Calculated properties

tetragonal intermetallic CaY$_2$Pt$_2$Au (space group I4mm) / PET-MAD-S 1.6 (machine-learned potential) / ΔE$_f$: -1.10 eV per atom
BaAuO2 (space group C2/m) / r²SCAN+D3(BJ)-ATM / ΔE$_f$: -1.66 eV per atom
trigonal Hg$_5$MgS$_4$Te$_2$ (space group P3m1) / MS0 / ΔE$_f$: -0.38 eV per atom
orthorhombic intermetallic TaRuPtCu (space group Pmmm) / HSE06 / ΔE$_f$: -0.49 eV per atom
rhombohedral intermetallic TaNbMo$_3$ (space group R3m) / OFR2 / ΔE$_f$: -0.14 eV per atom
Ge13C (space group I-4m2) / PET-OMat-S (machine-learned potential) / ΔE$_f$: 0.19 eV per atom
orthorhombic cadmium copper oxide CdCu$_2$O$_3$ (space group Pmmn) / SCAN (remark: doubtful: it includes the strain energy of another functional's geometry) / ΔE$_f$: -0.89 eV per atom
KBaTa2O6 (space group Fm-3m) / LDA (remark: doubtful: it includes the strain energy of another functional's geometry) / ΔE$_f$: -3.22 eV per atom